Calculated properties

At the r²SCAN+rVV10 level, trigonal AuYSb (#156) shows a CIE L* of 73, a CIELAB a* of -3, a CIE b* of 3 and a C* value in CIELAB color space of 4.
According to r²SCAN, orthorhombic TiHfB3 (#63) has a CIE L* of 75, a CIELAB a* of 0.00, a CIE b* of -1 and a C* value in CIELAB color space of 1.
At the r²SCAN level, trigonal Sn3In3Au4 (#156) shows a CIE L* of 90, a CIELAB a* of 1, a CIE b* of 2 and a C* value in CIELAB color space of 2.
At the r²SCAN level, cubic Al2NiZr3C (#227) shows a CIE L* of 77, a CIELAB a* of 0.00, a CIE b* of 6 and a C* value in CIELAB color space of 6.
According to r²SCAN, Sr2Pd3Sn (R-3m) has a CIE L* of 80, a CIELAB a* of 0.00, a CIE b* of 11 and a C* value in CIELAB color space of 11.
According to r²SCAN, trigonal Pt2LaSrAs2 (#164) has a CIE L* of 67, a CIELAB a* of 6, a CIE b* of 7 and a C* value in CIELAB color space of 9.
At the r²SCAN level, CaCu5-type Pt5Sr shows a CIE L* of 84, a CIELAB a* of -2, a CIE b* of 2 and a C* value in CIELAB color space of 3.
According to r²SCAN+rVV10, cubic SnAuTe (#198) has a CIE L* of 80, a CIELAB a* of -1, a CIE b* of 0.00 and a C* value in CIELAB color space of 1.
At the r²SCAN level, rhombohedral Pt6Mg8Sc (#148) shows a CIE L* of 77, a CIELAB a* of 1, a CIE b* of -2 and a C* value in CIELAB color space of 3.
According to r²SCAN, rhombohedral ZnCu2RuY4 (#166) has a CIE L* of 74, a CIELAB a* of 0.00, a CIE b* of 6 and a C* value in CIELAB color space of 6.
At the r²SCAN level, tetragonal SnInAu4Sb2 (#139) shows a CIE L* of 93, a CIELAB a* of -2, a CIE b* of -1 and a C* value in CIELAB color space of 2.
At the r²SCAN level, cubic BiPdSb (#198) shows a CIE L* of 85, a CIELAB a* of 1, a CIE b* of 0.00 and a C* value in CIELAB color space of 1.
According to r²SCAN+rVV10, tetragonal MnYB (#129) has a CIE L* of 71, a CIELAB a* of 4, a CIE b* of 5 and a C* value in CIELAB color space of 7.
According to r²SCAN, rhombohedral SnIr3La2 (#166) has a CIE L* of 78, a CIELAB a* of 3, a CIE b* of 2 and a C* value in CIELAB color space of 3.
According to r²SCAN+rVV10, rhombohedral YBaS2 (#166) has a CIE L* of 37, a CIELAB a* of 54, a CIE b* of 14 and a C* value in CIELAB color space of 55.
At the r²SCAN level, orthorhombic Zn5Rh6V (#65) shows a CIE L* of 82, a CIELAB a* of -1, a CIE b* of 0.00 and a C* value in CIELAB color space of 1.